First-principles data

Within scalar-relativistic r²SCAN, a free pair of neutral nitrogen and krypton atoms (lowest electronic state found) is found to have a highest occupied orbital energy (1.5 Å apart) of -4.47 eV, a highest occupied orbital energy (1.6 Å apart) of -4.53 eV, a highest occupied orbital energy (1.8 Å apart) of -4.68 eV, a highest occupied orbital energy (2 Å apart) of -5.19 eV, a highest occupied orbital energy (2.2 Å apart) of -6.30 eV and a highest occupied orbital energy (2.4 Å apart) of -7.15 eV.
an isolated He⁰–He⁰ atom pair (lowest electronic state found) was studied in scalar-relativistic r²SCAN, where its highest occupied orbital energy (0.6 Å apart) equals -5.17 eV, its highest occupied orbital energy (0.7 Å apart) equals -6.58 eV, its highest occupied orbital energy (0.8 Å apart) equals -8.11 eV, its highest occupied orbital energy (0.9 Å apart) equals -9.58 eV, its highest occupied orbital energy (1 Å apart) equals -10.89 eV and its highest occupied orbital energy (1.1 Å apart) equals -12.00 eV.
Within scalar-relativistic r²SCAN, an isolated pair of neutral N and Te atoms (lowest electronic state found) is found to have a highest occupied orbital energy (1.6 Å apart) of -4.68 eV and a highest occupied orbital energy (1.8 Å apart) of -5.21 eV.
a free pair of neutral silicon and gallium atoms (lowest electronic state found) was studied in scalar-relativistic r²SCAN, where its highest occupied orbital energy (0.2 Å apart) equals -4.00 eV, its highest occupied orbital energy (0.25 Å apart) equals -3.68 eV, its highest occupied orbital energy (0.3 Å apart) equals -2.87 eV, its highest occupied orbital energy (0.35 Å apart) equals -1.77 eV, its highest occupied orbital energy (0.4 Å apart) equals -2.25 eV and its highest occupied orbital energy (0.45 Å apart) equals -2.50 eV.
an isolated pair of neutral Ga and As atoms (lowest electronic state found) was studied in scalar-relativistic r²SCAN, where its highest occupied orbital energy (2 Å apart) equals -5.48 eV and its highest occupied orbital energy (2.2 Å apart) equals -5.13 eV.
Within scalar-relativistic r²SCAN, a free pair of neutral argon and palladium atoms (lowest electronic state found) is found to have a highest occupied orbital energy (0.6 Å apart) of -3.37 eV, a highest occupied orbital energy (0.7 Å apart) of -3.70 eV, a highest occupied orbital energy (0.8 Å apart) of -5.19 eV, a highest occupied orbital energy (0.9 Å apart) of -5.89 eV, a highest occupied orbital energy (1 Å apart) of -6.29 eV and a highest occupied orbital energy (1.1 Å apart) of -6.48 eV.
a free pair of neutral titanium and copper atoms (lowest electronic state found) was studied in scalar-relativistic r²SCAN, where its highest occupied orbital energy (0.5 Å apart) equals -3.94 eV, its highest occupied orbital energy (0.6 Å apart) equals -2.65 eV, its highest occupied orbital energy (0.7 Å apart) equals -3.99 eV, its highest occupied orbital energy (0.8 Å apart) equals -4.01 eV, its highest occupied orbital energy (0.9 Å apart) equals -4.03 eV and its highest occupied orbital energy (1 Å apart) equals -3.98 eV.
Within scalar-relativistic r²SCAN, a free pair of neutral lithium and tungsten atoms (lowest electronic state found) is found to have a highest occupied orbital energy (0.9 Å apart) of -4.62 eV, a highest occupied orbital energy (1 Å apart) of -4.67 eV, a highest occupied orbital energy (1.1 Å apart) of -4.73 eV, a highest occupied orbital energy (1.2 Å apart) of -4.80 eV, a highest occupied orbital energy (1.3 Å apart) of -4.87 eV and a highest occupied orbital energy (1.4 Å apart) of -4.91 eV.
Within scalar-relativistic r²SCAN, an isolated pair of neutral Li and Ar atoms (lowest electronic state found) is found to have a highest occupied orbital energy (0.6 Å apart) of -2.72 eV, a highest occupied orbital energy (0.7 Å apart) of -3.08 eV, a highest occupied orbital energy (0.8 Å apart) of -3.47 eV, a highest occupied orbital energy (0.9 Å apart) of -3.39 eV, a highest occupied orbital energy (1 Å apart) of -3.17 eV and a highest occupied orbital energy (1.1 Å apart) of -3.00 eV.
Within scalar-relativistic r²SCAN, a free pair of neutral silver and hafnium atoms (lowest electronic state found) is found to have a highest occupied orbital energy (0.9 Å apart) of -4.05 eV, a highest occupied orbital energy (1 Å apart) of -4.12 eV, a highest occupied orbital energy (1.1 Å apart) of -4.23 eV, a highest occupied orbital energy (1.2 Å apart) of -4.11 eV, a highest occupied orbital energy (1.3 Å apart) of -4.16 eV and a highest occupied orbital energy (1.4 Å apart) of -3.93 eV.
Within scalar-relativistic r²SCAN, an isolated pair of neutral Ga and Pb atoms (lowest electronic state found) is found to have a highest occupied orbital energy (1.4 Å apart) of -5.36 eV, a highest occupied orbital energy (1.5 Å apart) of -5.18 eV, a highest occupied orbital energy (1.6 Å apart) of -5.02 eV, a highest occupied orbital energy (1.8 Å apart) of -4.74 eV, a highest occupied orbital energy (2 Å apart) of -4.48 eV and a highest occupied orbital energy (2.2 Å apart) of -4.52 eV.
Within scalar-relativistic r²SCAN, an isolated pair of neutral Sb and Pb atoms (lowest electronic state found) is found to have a highest occupied orbital energy (1.5 Å apart) of -4.31 eV, a highest occupied orbital energy (1.6 Å apart) of -4.65 eV, a highest occupied orbital energy (1.8 Å apart) of -5.23 eV, a highest occupied orbital energy (2 Å apart) of -5.70 eV, a highest occupied orbital energy (2.2 Å apart) of -5.65 eV and a highest occupied orbital energy (2.4 Å apart) of -5.35 eV.
an isolated pair of neutral Cl and Cr atoms (lowest electronic state found) was studied in scalar-relativistic r²SCAN, where its highest occupied orbital energy (0.2 Å apart) equals -5.64 eV, its highest occupied orbital energy (0.25 Å apart) equals -4.08 eV, its highest occupied orbital energy (0.3 Å apart) equals -3.57 eV, its highest occupied orbital energy (0.35 Å apart) equals -3.93 eV, its highest occupied orbital energy (0.4 Å apart) equals -4.50 eV and its highest occupied orbital energy (0.45 Å apart) equals -3.22 eV.
Within scalar-relativistic r²SCAN, an isolated pair of neutral Ru and In atoms (lowest electronic state found) is found to have a highest occupied orbital energy (1.4 Å apart) of -4.13 eV, a highest occupied orbital energy (1.5 Å apart) of -3.99 eV, a highest occupied orbital energy (1.6 Å apart) of -3.43 eV, a highest occupied orbital energy (1.8 Å apart) of -4.11 eV, a highest occupied orbital energy (2 Å apart) of -4.15 eV and a highest occupied orbital energy (2.2 Å apart) of -3.83 eV.
an isolated pair of neutral Cl and Ar atoms (lowest electronic state found) was studied in scalar-relativistic r²SCAN, where its highest occupied orbital energy (0.15 Å apart) equals -4.97 eV, its highest occupied orbital energy (0.2 Å apart) equals -4.50 eV, its highest occupied orbital energy (0.25 Å apart) equals -3.38 eV, its highest occupied orbital energy (0.3 Å apart) equals -2.22 eV, its highest occupied orbital energy (0.35 Å apart) equals -2.25 eV and its highest occupied orbital energy (0.4 Å apart) equals -2.23 eV.
a free pair of neutral arsenic and strontium atoms (lowest electronic state found) was studied in scalar-relativistic r²SCAN, where its highest occupied orbital energy (1.3 Å apart) equals -3.00 eV, its highest occupied orbital energy (1.4 Å apart) equals -3.03 eV, its highest occupied orbital energy (1.5 Å apart) equals -3.06 eV, its highest occupied orbital energy (1.6 Å apart) equals -3.08 eV, its highest occupied orbital energy (1.8 Å apart) equals -3.24 eV and its highest occupied orbital energy (2 Å apart) equals -3.74 eV.
Within scalar-relativistic r²SCAN, an isolated pair of neutral Xe and Ir atoms (lowest electronic state found) is found to have a highest occupied orbital energy (1.5 Å apart) of -4.90 eV, a highest occupied orbital energy (1.6 Å apart) of -4.85 eV, a highest occupied orbital energy (1.8 Å apart) of -4.82 eV, a highest occupied orbital energy (2 Å apart) of -5.01 eV, a highest occupied orbital energy (2.2 Å apart) of -4.83 eV and a highest occupied orbital energy (2.4 Å apart) of -4.53 eV.
Within scalar-relativistic r²SCAN, a free pair of neutral gallium and yttrium atoms (lowest electronic state found) is found to have a highest occupied orbital energy (2.2 Å apart) of -3.40 eV and a highest occupied orbital energy (2.4 Å apart) of -3.91 eV.
a free pair of neutral lithium and zirconium atoms (lowest electronic state found) was studied in scalar-relativistic r²SCAN, where its highest occupied orbital energy (1.4 Å apart) equals -3.91 eV, its highest occupied orbital energy (1.5 Å apart) equals -3.83 eV, its highest occupied orbital energy (1.6 Å apart) equals -3.68 eV, its highest occupied orbital energy (1.8 Å apart) equals -2.86 eV, its highest occupied orbital energy (2 Å apart) equals -2.82 eV and its highest occupied orbital energy (2.2 Å apart) equals -3.38 eV.
Within scalar-relativistic r²SCAN, a free pair of neutral rubidium and xenon atoms (lowest electronic state found) is found to have a highest occupied orbital energy (3.5 Å apart) of -2.31 eV, a highest occupied orbital energy (3.75 Å apart) of -2.34 eV and a highest occupied orbital energy (4 Å apart) of -2.38 eV.
a free pair of neutral palladium and gold atoms (lowest electronic state found) was studied in scalar-relativistic r²SCAN, where its highest occupied orbital energy (1.5 Å apart) equals -4.39 eV, its highest occupied orbital energy (1.6 Å apart) equals -4.53 eV, its highest occupied orbital energy (1.8 Å apart) equals -4.82 eV, its highest occupied orbital energy (2 Å apart) equals -5.22 eV, its highest occupied orbital energy (2.2 Å apart) equals -5.55 eV and its highest occupied orbital energy (2.4 Å apart) equals -5.72 eV.
Within scalar-relativistic r²SCAN, an isolated pair of neutral Mn and Rb atoms (lowest electronic state found) is found to have a highest occupied orbital energy (3.25 Å apart) of -2.49 eV and a highest occupied orbital energy (3.5 Å apart) of -2.52 eV.
Within scalar-relativistic r²SCAN, an isolated pair of neutral Tl atoms (lowest electronic state found) is found to have a highest occupied orbital energy (1 Å apart) of -7.88 eV, a highest occupied orbital energy (1.1 Å apart) of -6.63 eV, a highest occupied orbital energy (1.2 Å apart) of -5.68 eV, a highest occupied orbital energy (1.3 Å apart) of -5.02 eV, a highest occupied orbital energy (1.4 Å apart) of -5.38 eV and a highest occupied orbital energy (1.5 Å apart) of -5.54 eV.
Within scalar-relativistic r²SCAN, an isolated pair of neutral Ne and Te atoms (lowest electronic state found) is found to have a highest occupied orbital energy (0.5 Å apart) of -4.58 eV, a highest occupied orbital energy (0.6 Å apart) of -4.39 eV, a highest occupied orbital energy (0.7 Å apart) of -4.34 eV, a highest occupied orbital energy (0.8 Å apart) of -5.13 eV, a highest occupied orbital energy (0.9 Å apart) of -5.61 eV and a highest occupied orbital energy (1 Å apart) of -5.20 eV.